DFT results

NaH2BS3O12 (space group C2) was studied in DD-r²SCANH, where its calculated band gap equals 11.77 eV.